First-principles data

Calculations on heavily B-doped In2O3 (Ia-3) with 3.12% substitution on the In sublattice (9.5×10²⁰ cm⁻³) (ordered array of neutral impurities, 6 nearest-neighbor O, pure host's r2SCAN lattice, local symmetry 1, spin-orbit coupling neglected) with HSE06 on r2SCAN geometries (remark: not checked against measurements; another form is close in energy, and other methods may prefer it) yield a shift of the valence band edge on doping (aligned at the host's cores) of 0.037 eV, a spectral weight kept by the valence band edge of 83 %, a share of the valence band edge on B of 0.0 %, a shift of the conduction band edge on doping (aligned at the host's cores) of 0.035 eV, a spectral weight kept by the conduction band edge of 94 % and a share of the conduction band edge on B of 0.3 %.

Calculations on a surface Cu atom (bonded to 8 Cu, and to N of the adsorbate; 0.2 Å above the adsorbate-free surface's top heavy atom; one of 3 alike) beside the adsorbed product of the step N2H4 → NHNH2* + H* (N2H4 dissociates at a bond to H) on bare Cu(100) (coverage 0.99 per nm²) with r2SCAN ΔSCF on r2SCAN+rVV10 geometries (remark: the product may have lower forms) yield a core-level Cu 2p3/2 binding energy (from the Fermi level, calibrated to one measured line) of 932.49 eV, a core-level Cu 2p3/2 binding-energy shift (relative to the substrate's own line) of -0.31 eV, an initial-state part of the Cu 2p3/2 shift (relative to the substrate's own line) of -0.33 eV and a final-state (screening) part of the Cu 2p3/2 shift (relative to the substrate's own line) of 0.02 eV.

With PBEsol ΔSCF on r2SCAN geometries, we obtain for a Mo atom (bonded to 2 O at 2.02 to 2.19 Å and 7 Mo at 2.55 to 3.16 Å; bonded to the added O; in the electrode's outer plane) at interstitial O (1.1 Å outside the electrode's outer plane) in a stack of amorphous Al2O3 between Mo(110) electrodes with 6.2 more O per nm² (remark: atoms' shifts narrowly missed their lab check; one small model of the interface; the stack has a lower, rebuilt form) a core-level Mo 3d5/2 binding energy (from the Fermi level, calibrated to one measured line) of 228.37 eV, a core-level Mo 3d binding-energy shift (relative to the mean line inside the electrode without the defect) of 0.24 eV, an initial-state part of the Mo 3d shift (relative to the mean line inside the electrode without the defect) of 0.33 eV and a final-state (screening) part of the Mo 3d shift (relative to the mean line inside the electrode without the defect) of -0.09 eV.

With HSE06 hybrid DFT, we obtain for the complex formed by sulfur on the oxygen site and an oxygen vacancy (S_{O}–V_{O}) in monoclinic HfO2 [P2_1/c] (charge +1, spin 1/2, on the O site with 3 Hf at a mean 2.08 Å and the O site with 3 Hf at a mean 2.08 Å, about C1 symmetry, nucleus: Hf with 6 O at 2.04 to 2.22 Å, with the most spin) (remark: hardly checked against measurements for such a metal; the orbital term is left out, and may be large; the isotropic part lacks core polarization) a principal ¹⁷⁷Hf hyperfine value (smallest in size) of 74.9 MHz, a principal ¹⁷⁷Hf hyperfine value (middle in size) of 79.9 MHz and a principal ¹⁷⁷Hf hyperfine value (largest in size) of 110 MHz.

With r2SCAN meta-GGA, we obtain for a Zn atom (bonded to 4 O; 3.76 Å from the defect) at interstitial H (charge +1; as a hydroxyl; nearest metals Zn at 2.5 Å, Ga at 2.5 Å, Zn at 2.5 Å, Zn at 2.6 Å and Ga at 2.8 Å) in a-Ga-Zn-O (cation ratio Ga:Zn = 1:1) (remark: not checked against measurements; a learned potential made the glass; includes a lasting rearrangement of the glass; without the cell's charged background, about 0.2 eV higher per unit of positive charge; with the core hole its sign may differ) an initial-state Zn 1s binding-energy shift (relative to its element's mean in the defect-free film) of -0.51 eV and an initial-state Zn 1s binding-energy shift (relative to the same atom without the defect) of 0.10 eV.

Calculations on Co(iPr-dad)2 adsorbed on Co/Si-terminated CoSi(100) precovered with 15.4 Si per nm² (1.56 nm² cell, iPr-dad: 1,4-diisopropyl-1,4-diazabutadiene) with RPBE//rev-vdW-DF2 (remark: the same calculation in rev-vdW-DF2 missed its lab check on clean surfaces; the surface itself rearranges; an adsorbed state may be short-lived; the layer is metastable) yield an adsorption energy (negative if bound) of 0.09 eV.

Calculations on the recoil ejection of SiBr from the surface of initially clean Si(100)-p(2×2) (asymmetric dimers) with 1.7 HBr/nm² added (single 18.89 eV recoil event, entire SiBr fragment knocked perpendicularly away from the surface, initially held by 3 Si–Si bonds with its Si atom 2.08 Å lower than the highest atom, lateral cell area 1.18 nm², 0 K) with r2SCAN molecular dynamics yield a rise of the SiBr (at 72.46 fs) of 3.53 Å, a rise of the SiBr (at 84.42 fs) of 4.02 Å, a rise of the SiBr (at 96.98 fs) of 4.52 Å, a rise of the SiBr (at 110.08 fs) of 5.03 Å and a rise of the SiBr (at 123.28 fs) of 5.54 Å.

With HSE06 hybrid DFT, we obtain for an O vacancy near the interface of SiO2 on polar Al0.25Ga0.75N surfaces (amorphous SiO2 on Al0.25Ga0.75N(0001) (metal polarity), interface 1, 1.0 Å into the SiO2) (remark: one site in one model; shallow levels aren't counted; includes a wider rearrangement of the stack) a stable charge with the Fermi level at the VBM of Al0.25Ga0.75N of 2 e and a stable charge with the Fermi level at the CBM of Al0.25Ga0.75N of 0.00 e.

Calculations on a Zn atom (with a share of the trapped electrons; neighbours O at 1.97, 2.02 and 2.22 Å; nearest metal Ga at 2.44 Å; 2.02 Å from the defect) at an O vacancy with one H 2.4 Å away (charge -1; as H on metal; the missing O was bonded to 3 Ga; the metals nearest to the vacant site are Ga at 1.4 Å, Zn at 2.0 Å, Ga at 2.3 Å, Zn at 3.0 Å and Ga at 3.2 Å) in amorphous phase of In-Ga-Zn-O with 1:2:1 cation stoichiometry with HSE06 ΔSCF on r2SCAN geometries (remark: not checked against measurements; a learned potential made the glass; metals trap two of the electrons, and in HSE06 such forms are almost never as stable as charge +1; without the cell's charged background, about 0.2 eV higher per unit of positive charge) yield a core-level Zn 2p binding-energy shift (relative to its element's mean in the defect-free film) of 0.05 eV.

With HSE06 ΔSCF on r2SCAN+rVV10 geometries, we obtain for a surface Ga atom (bonded to 3 As, and to C of the adsorbate; 0.5 Å below the adsorbate-free surface's top heavy atom) beside intact adsorbed CO on clean GaAs(110) surface (at a coverage of 0.74/nm²) (remark: its lab check passed, but had no case like this; its calibration, in a metal, may not carry over) a core-level Ga 2p3/2 binding energy (from the vacuum level of the adsorbate-free surface, calibrated to one measured line) of 1122.15 eV.

Calculations on interstitial Rh in amorphous TeO2 (charge +3 e, most stable site in each amorphous cell, cell-averaged) with r2SCAN meta-GGA (remark: a learned potential made the glass) yield a Bader charge of Rh of 1.35 e and a net spin moment of 0.0 μB.

Calculations on Si-O bond breaking by the HF/H3O⁺ pair in the water-solvated Si(CH3)2(OH)-OSiH3 cluster model of a low-dielectric-constant organosilicate (1 M pre-complexed etchant, +3 explicit H2O, direct reaction, no adduct formed) with r2SCAN-D4/SMD//B3LYP-D4 (remark: this method missed its lab check; the change with temperature is unreliable) yield a log10 of the Eyring rate per bond in s⁻¹ (80 °C, 1 mol/L of preassociated etchant) of -1.1.